amorphous InGaZnO4, H atom (of a hydroxyl; nearest O at 0.971 and 2.39 Å; its O has Zn at 2.05 Å (which has 4 O), Zn at 2.09 Å (5 O), In at 2.28 Å (6 O)) at interstitial H (charge +1; as a hydroxyl; nearest metals Zn at 2.3 Å, Zn at 2.3 Å, Zn at 2.5 Å, In at 2.6 Å and Ga at 2.9 Å); LAK on r2SCAN geometries (remark: such values missed their lab check, which had only other elements; a learned potential made the glass); ²H quadrupole coupling constant C_Q: 0.287 MHz; asymmetry parameter η of the electric field gradient tensor: 0.02
the gas-phase dissociative ionization e⁻ + CClI3 → CI3⁺ + Cl + 2 e⁻; B2GP-PLYP-D3(BJ)//ωB97X-D3(BJ) (remark: this method's mean absolute error is over its lab check's limit); thermodynamic threshold (T = 0 K): 10.12 eV
amorphous SiO$_2$ after drying, with 1.4 free OH/nm² and exposed, strained Si centers, surface Si atom (bonded to 4 O; 2.3 Å below the adsorbate-free surface's top heavy atom) beside intact adsorbed TaCl5, at a coverage of 0.69/nm²; r2SCAN+rVV10 (remark: one small patch, and a learned potential made the glass; the surface is metastable, as it has a lower form; at best metastable, as a reacted form is lower; a bond of the surface opens); shortest Si–O bond length: 1.58 Å; max. Si-O bond distance: 1.87 Å
a-InGaZnO (In:Ga:Zn = 2:2:1), O atom (bonded to 1 Ga and 2 Zn at 1.84 to 1.95 Å), quenched structure 5, no defects; r2SCAN (remark: such values missed their lab check; a learned potential made the glass; the sign means little, as η is near 1); NQCC C_Q for ¹⁷O: -3.48 MHz; asymmetry parameter η of the electric field gradient tensor: 0.95
reaction Ru(EtCp)(dmpd)* → Ru(cyclo[C(CH2CH2)CHCHCHCH])(dmpd)* + H* on Ru(10-11), dmpd: 2,4-dimethylpentadienyl; harmonic transition-state theory on r2SCAN+rVV10//rev-vdW-DF2 (remark: the same calculation in rev-vdW-DF2 missed its lab check on barriers); log10(k$_1$/s⁻¹), forward step, T = 200 °C: 4.8; log10(k$_1$/s⁻¹), forward step, T = 300 °C: 6.1; log10(k$_1$/s⁻¹), forward step, T = 400 °C: 7.0; log10 of the reverse reaction rate per site in s⁻¹ at unit coverages and 300 °C: -27.3; log10 of the reactive sticking probability at 300 °C: 0.0
clean Cu(111), (cyclopentadienyl)tris(dimethylamido)hafnium adsorbed on a full inhibitor layer of butylphosphonic acid (bound by BuPO3H2 → PC4H10O3* + ½ H2; 5.4 per nm²), less one molecule per cell,, 1.48 nm² periodic slab model; transition-state theory on optB88-vdW//r2SCAN+rVV10 (remark: not checked against measurements; the reference layer relaxed to a lower form; with estimated vibrations); log10 of the first-order rate constant for molecular desorption in s⁻¹ at 150 °C: 11.5; log10 of the first-order rate constant for molecular desorption in s⁻¹ at 250 °C: 12.9
diamond cubic silicon (space group Fd$\bar{3}$m), germanium–chlorine complex (Ge$_{Si}$–Cl$_{i}$), charge +1, C1 symmetry, local vibrational mode: the only one, an asymmetric Si-Cl-Si stretch; r2SCAN (remark: may depend on the cell's size and k-points); ω$_{harm}$: 533 cm^-1; harmonic wavenumber (³⁷Cl in place of ³⁵Cl at the defect's Cl): 531 cm-1
Cl at the (530)[001] Σ17 symmetric tilt GB in bcc Mo, solute concentration at the boundary of 1 atom/0.87 nm²; RPBE (remark: only its sign in r2SCAN was checked against measurements); change in ideal work of separation per segregant atom, Rice-Wang thermodynamic model, segregant at its most favourable site on either fracture surface (negative if embrittling): -4.44 eV